Relaxed structures from a DFT study of cyclo[CCCH2CHCHCHCHCH2] adsorbed on Al/Cu-terminated θ-CuAl2(101)

They can include metastable forms and reference structures, such as a clean host or a free molecule. Learned potentials proposed many of the starting structures, and made any amorphous part.

A slab (Al48C8Cu24H8), relaxed in rev-vdW-DF2 with the first 30 atoms held:
88
Lattice="12.0884 0 0 -3.0221 11.6434 0 0 0 22.5" pbc="T T F"
Al 3.979 2.763 6
Al 10.023 2.763 6
Al 0.957 6.644 6
Al 7.001 6.644 6
Al -2.065 10.525 6
Al 3.979 10.525 6
Cu 0 1.254 6.348
Cu 6.044 1.254 6.348
Cu 3.022 5.135 6.348
Cu 9.066 5.135 6.348
Cu 0 9.016 6.348
Cu 6.044 9.016 6.348
Al 0.957 3.626 6.696
Al 7.001 3.626 6.696
Al 3.979 7.507 6.696
Al 10.023 7.507 6.696
Al 0.957 11.388 6.696
Al 7.001 11.388 6.696
Al 2.065 1.235 7.896
Al 8.11 1.235 7.896
Al -0.957 5.116 7.896
Al 5.088 5.116 7.896
Al 2.065 8.997 7.896
Al 8.11 8.997 7.896
Cu 3.022 3.607 8.244
Cu 9.066 3.607 8.244
Cu 0 7.488 8.244
Cu 6.044 7.488 8.244
Cu 3.022 11.369 8.244
Cu 9.066 11.369 8.244
Al 5.068 2.076 8.614
Al 11.112 2.093 8.589
Al 2.038 5.959 8.579
Al 8.09 5.96 8.573
Al -0.998 9.845 8.591
Al 5.088 9.848 8.598
Al 0.975 3.575 9.741
Al 7.013 3.592 9.73
Al 3.982 7.43 9.748
Al 10.039 7.429 9.728
Al 7.017 11.375 9.746
Al 0.955 11.318 9.759
Cu 2.988 2.03 10.15
Cu -0.025 5.909 10.139
Cu 6.017 5.905 10.138
Cu 2.987 9.788 10.129
Cu 9.048 2.056 10.159
Cu 9.033 9.817 10.179
Al 6.964 0.514 10.468
Al 10.035 4.322 10.543
Al 3.978 4.368 10.492
Al 0.95 8.239 10.498
Al 7.041 8.165 10.466
Al 0.858 0.543 10.566
Al 2.018 5.867 11.64
Al 4.987 9.681 11.591
Al -1.004 9.753 11.615
Al 5.027 2.017 11.696
Al 8.048 5.816 11.665
Al 11.026 2.044 11.838
Cu 8.973 0.32 11.951
Cu 3.027 0.417 12.029
Cu 0.048 4.319 12.031
Cu 6.02 4.312 12.028
Cu 9.105 8.113 11.966
Cu 3.006 8.166 12.024
Al 1.685 2.542 12.323
Al 7.767 2.66 12.298
Al -1.365 6.353 12.343
Al 4.661 6.392 12.337
Al 7.577 10.115 12.266
Al 1.634 10.25 12.337
C 10.083 1.312 13.498
C 8.751 1.618 13.721
H -0.094 0.783 14.342
C 10.929 0.556 14.517
C 7.762 10.685 14.486
H 8.704 10.146 14.649
C 6.621 9.926 14.778
H 6.826 8.852 14.873
H 4.594 9.341 14.913
C 5.223 10.237 14.881
C 4.526 11.412 14.944
C 8.053 1.184 15.008
H 3.436 11.303 14.969
H 7.199 1.847 15.214
H 10.709 0.913 15.541
H 8.749 1.291 15.859

A slab (Al48C8Cu24H8), relaxed in rev-vdW-DF2 with the first 30 atoms held:
88
Lattice="12.0884 0 0 -3.0221 11.6434 0 0 0 22.5" pbc="T T F"
Al 3.979 2.763 6
Al 10.023 2.763 6
Al 0.957 6.644 6
Al 7.001 6.644 6
Al -2.065 10.525 6
Al 3.979 10.525 6
Cu 0 1.254 6.348
Cu 6.044 1.254 6.348
Cu 3.022 5.135 6.348
Cu 9.066 5.135 6.348
Cu 0 9.016 6.348
Cu 6.044 9.016 6.348
Al 0.957 3.626 6.696
Al 7.001 3.626 6.696
Al 3.979 7.507 6.696
Al 10.023 7.507 6.696
Al 0.957 11.388 6.696
Al 7.001 11.388 6.696
Al 2.065 1.235 7.896
Al 8.11 1.235 7.896
Al -0.957 5.116 7.896
Al 5.088 5.116 7.896
Al 2.065 8.997 7.896
Al 8.11 8.997 7.896
Cu 3.022 3.607 8.244
Cu 9.066 3.607 8.244
Cu 0 7.488 8.244
Cu 6.044 7.488 8.244
Cu 3.022 11.369 8.244
Cu 9.066 11.369 8.244
Al 5.071 2.076 8.614
Al 11.106 2.078 8.602
Al 2.044 5.959 8.582
Al 8.098 5.974 8.581
Al -0.99 9.846 8.589
Al 5.096 9.854 8.6
Al 0.971 3.572 9.74
Al 7.013 3.594 9.719
Al 3.977 7.442 9.738
Al 10.037 7.444 9.754
Al 0.961 11.318 9.76
Al 7.026 11.35 9.812
Cu 2.989 2.032 10.15
Cu -0.024 5.916 10.136
Cu 6.019 5.921 10.128
Cu 3.005 9.803 10.14
Cu 9.058 2.033 10.178
Cu 9.046 9.808 10.157
Al 7.018 0.492 10.501
Al 10.035 4.318 10.54
Al 3.968 4.385 10.486
Al 7.035 8.204 10.452
Al 0.952 8.253 10.495
Al 0.848 0.542 10.58
Al 2.022 5.887 11.641
Al 5.04 9.669 11.598
Al -1.013 9.764 11.628
Al 5.042 2.023 11.674
Al 8.046 5.842 11.658
Al 11.026 2.058 11.874
Cu 3.032 0.427 12.027
Cu 0.058 4.332 12.026
Cu 6.003 4.336 12.007
Cu 9.105 8.134 12.017
Cu 3.016 8.185 12.026
Cu 9.042 0.305 12.101
Al 1.689 2.551 12.325
Al 7.76 2.703 12.255
Al -1.362 6.36 12.341
Al 4.682 6.43 12.328
Al 7.63 10.078 12.332
Al 1.627 10.254 12.338
C 10.058 1.49 13.588
C 8.726 1.814 13.759
H -0.107 1.04 14.442
H 6.402 0.002 14.715
C 10.918 0.978 14.738
C 7.464 0.102 14.964
H 4.609 9.671 14.998
C 8.008 1.498 15.068
C 5.164 10.611 15.093
H 7.188 2.209 15.247
C 7.679 11.214 15.244
C 6.578 10.431 15.392
H 10.83 1.685 15.587
H 8.613 10.74 15.57
H 6.801 9.427 15.77
H 8.708 1.567 15.919

A slab (Al48C8Cu24H8), relaxed in rev-vdW-DF2 with the first 30 atoms held:
88
Lattice="12.0884 0 0 -3.0221 11.6434 0 0 0 22.5" pbc="T T F"
Al 3.979 2.763 6
Al 10.023 2.763 6
Al 0.957 6.644 6
Al 7.001 6.644 6
Al -2.065 10.525 6
Al 3.979 10.525 6
Cu 0 1.254 6.348
Cu 6.044 1.254 6.348
Cu 3.022 5.135 6.348
Cu 9.066 5.135 6.348
Cu 0 9.016 6.348
Cu 6.044 9.016 6.348
Al 0.957 3.626 6.696
Al 7.001 3.626 6.696
Al 3.979 7.507 6.696
Al 10.023 7.507 6.696
Al 0.957 11.388 6.696
Al 7.001 11.388 6.696
Al 2.065 1.235 7.896
Al 8.11 1.235 7.896
Al -0.957 5.116 7.896
Al 5.088 5.116 7.896
Al 2.065 8.997 7.896
Al 8.11 8.997 7.896
Cu 3.022 3.607 8.244
Cu 9.066 3.607 8.244
Cu 0 7.488 8.244
Cu 6.044 7.488 8.244
Cu 3.022 11.369 8.244
Cu 9.066 11.369 8.244
Al 5.054 2.076 8.573
Al 11.101 2.083 8.569
Al 8.071 5.946 8.57
Al 2.064 5.966 8.585
Al -0.987 9.838 8.596
Al 5.087 9.859 8.617
Al 0.967 3.523 9.716
Al 6.981 3.579 9.739
Al 10.04 7.435 9.684
Al 0.958 11.331 9.733
Al 7.029 11.378 9.742
Al 3.997 7.442 9.755
Cu 2.984 2.005 10.136
Cu 9.027 2.085 10.13
Cu 0.013 5.872 10.066
Cu 2.972 9.789 10.132
Cu 6.047 5.905 10.199
Cu 9.048 9.8 10.186
Al 6.971 0.521 10.467
Al 3.927 4.353 10.493
Al 7.002 8.181 10.517
Al 0.969 0.399 10.575
Al 9.859 4.465 10.637
Al 0.835 8.307 10.551
Al 11.074 1.968 11.578
Al 4.992 9.779 11.622
Al 5.002 1.952 11.666
Al 1.984 5.868 11.674
Cu 9.055 8.051 11.866
Cu 3.04 0.413 12.046
Cu 9.007 0.453 11.961
Cu 0.023 4.225 11.95
Cu 5.921 4.233 12.019
Cu 3.006 8.179 12.006
Al -1.041 9.783 11.959
Al 7.849 5.831 12.22
Al -0.983 6.448 12.187
Al 1.652 2.473 12.333
Al 7.688 2.566 12.318
Al 4.646 6.392 12.319
Al 1.722 10.338 12.325
Al 7.596 10.265 12.302
C -1.908 7.476 13.606
C -1.911 8.858 13.552
C 8.005 6.342 14.292
C 7.93 9.814 14.305
C 6.977 7.36 14.54
C 6.956 8.731 14.551
C 9.435 9.675 14.592
H -2.23 10.694 14.627
C 9.463 6.652 14.661
H 7.691 5.396 14.764
H 9.99 5.693 14.797
H 5.995 6.917 14.759
H 5.956 9.137 14.753
H 7.555 10.73 14.792
H 9.496 7.171 15.638
H 9.582 9.238 15.599

A slab (Al48C8Cu24H8), relaxed in rev-vdW-DF2 with the first 30 atoms held:
88
Lattice="12.0884 0 0 -3.0221 11.6434 0 0 0 22.5" pbc="T T F"
Al 3.979 2.763 6
Al 10.023 2.763 6
Al 0.957 6.644 6
Al 7.001 6.644 6
Al -2.065 10.525 6
Al 3.979 10.525 6
Cu 0 1.254 6.348
Cu 6.044 1.254 6.348
Cu 3.022 5.135 6.348
Cu 9.066 5.135 6.348
Cu 0 9.016 6.348
Cu 6.044 9.016 6.348
Al 0.957 3.626 6.696
Al 7.001 3.626 6.696
Al 3.979 7.507 6.696
Al 10.023 7.507 6.696
Al 0.957 11.388 6.696
Al 7.001 11.388 6.696
Al 2.065 1.235 7.896
Al 8.11 1.235 7.896
Al -0.957 5.116 7.896
Al 5.088 5.116 7.896
Al 2.065 8.997 7.896
Al 8.11 8.997 7.896
Cu 3.022 3.607 8.244
Cu 9.066 3.607 8.244
Cu 0 7.488 8.244
Cu 6.044 7.488 8.244
Cu 3.022 11.369 8.244
Cu 9.066 11.369 8.244
Al 5.058 2.078 8.58
Al 11.112 2.08 8.568
Al 2.041 5.959 8.583
Al 8.088 5.961 8.578
Al -0.983 9.84 8.6
Al 5.071 9.843 8.608
Al 0.972 3.536 9.728
Al 10.046 7.459 9.737
Al 0.971 11.328 9.738
Al 7.01 11.365 9.719
Al 7 3.571 9.754
Al 3.975 7.437 9.751
Cu 2.995 2.012 10.137
Cu 9.036 2.049 10.132
Cu 0.001 5.904 10.124
Cu 6.003 5.909 10.143
Cu 2.993 9.789 10.139
Cu 9.043 9.803 10.192
Al 6.975 0.513 10.475
Al 10.038 4.327 10.518
Al 3.954 4.351 10.495
Al 6.979 8.236 10.501
Al 0.878 8.292 10.539
Al 0.977 0.412 10.562
Al 11.078 1.934 11.627
Al 5.017 1.981 11.661
Al 7.996 5.778 11.658
Al 1.993 5.858 11.658
Al 4.998 9.793 11.663
Cu 8.98 8.076 11.945
Al -1.015 9.76 11.86
Cu 3.062 0.411 12.034
Cu 9.012 0.448 11.988
Cu 0.046 4.216 11.981
Cu 6 4.273 12.032
Cu 3.022 8.174 12.018
Al -1.23 6.311 12.221
Al 1.67 2.462 12.341
Al 7.678 2.521 12.345
Al 4.626 6.351 12.322
Al 1.712 10.31 12.324
Al 7.633 10.334 12.323
C -1.844 8.908 13.506
C -1.897 7.532 13.658
H -1.969 10.843 14.434
C -2.432 9.848 14.546
C 8.14 10.052 14.46
C 8.052 6.701 14.737
C 7.079 7.675 14.749
C 7.128 9.093 14.728
H 7.688 5.669 14.773
H 6.055 7.284 14.784
H 7.839 11.06 14.778
C 9.539 6.876 14.875
H 6.141 9.55 14.871
H 9.992 5.889 15.054
H -2.172 9.508 15.567
H 9.752 7.486 15.772

A slab (Al48C8Cu24H8), relaxed in rev-vdW-DF2 with the first 30 atoms held:
88
Lattice="12.0884 0 0 -3.0221 11.6434 0 0 0 22.5" pbc="T T F"
Al 3.979 2.763 6
Al 10.023 2.763 6
Al 0.957 6.644 6
Al 7.001 6.644 6
Al -2.065 10.525 6
Al 3.979 10.525 6
Cu 0 1.254 6.348
Cu 6.044 1.254 6.348
Cu 3.022 5.135 6.348
Cu 9.066 5.135 6.348
Cu 0 9.016 6.348
Cu 6.044 9.016 6.348
Al 0.957 3.626 6.696
Al 7.001 3.626 6.696
Al 3.979 7.507 6.696
Al 10.023 7.507 6.696
Al 0.957 11.388 6.696
Al 7.001 11.388 6.696
Al 2.065 1.235 7.896
Al 8.11 1.235 7.896
Al -0.957 5.116 7.896
Al 5.088 5.116 7.896
Al 2.065 8.997 7.896
Al 8.11 8.997 7.896
Cu 3.022 3.607 8.244
Cu 9.066 3.607 8.244
Cu 0 7.488 8.244
Cu 6.044 7.488 8.244
Cu 3.022 11.369 8.244
Cu 9.066 11.369 8.244
Al 5.074 2.084 8.588
Al 11.107 2.077 8.582
Al 2.025 5.959 8.581
Al 8.113 5.97 8.608
Al -0.978 9.845 8.568
Al 5.071 9.846 8.572
Al 0.985 3.565 9.696
Al 7.014 3.556 9.749
Al 3.972 7.445 9.716
Al 0.967 11.294 9.704
Al 6.986 11.336 9.743
Al 10.058 7.479 9.767
Cu 3.035 2.018 10.098
Cu 5.999 5.908 10.114
Cu 3.017 9.797 10.121
Cu 9.039 9.824 10.131
Cu 9.088 2.045 10.196
Cu 0 5.952 10.254
Al 9.976 4.382 10.445
Al 6.98 0.498 10.499
Al 6.996 8.281 10.473
Al 0.813 0.53 10.584
Al 3.823 4.456 10.593
Al 1.013 8.186 10.563
Al 8 5.902 11.622
Al -0.99 9.707 11.593
Al 5.047 9.75 11.644
Al 5.004 1.999 11.669
Cu 3.077 0.327 11.94
Cu 0.002 4.246 11.856
Cu 6.018 4.308 12.004
Cu 3.094 8.213 12.005
Cu 9.056 8.201 11.985
Cu 8.982 0.384 12.052
Al 10.922 1.894 12.063
Al 1.958 5.955 12.118
Al 1.85 2.411 12.189
Al 7.663 2.52 12.33
Al 4.802 6.514 12.29
Al 1.685 10.241 12.318
Al 7.726 10.336 12.327
Al -1.516 6.291 12.419
C -0.564 3.178 13.552
C 0.816 3.308 13.622
C 1.735 5.61 14.21
C 10.47 5.44 14.314
H 9.606 3.5 14.466
C 10.624 3.923 14.523
H 2.725 5.973 14.531
C 1.543 4.154 14.648
C 0.723 6.601 14.564
H 9.478 5.746 14.68
C -0.645 6.497 14.67
H 2.539 3.72 14.832
H 1.119 7.605 14.752
H -1.138 7.426 14.982
H 10.975 3.728 15.557
H 1 4.125 15.612
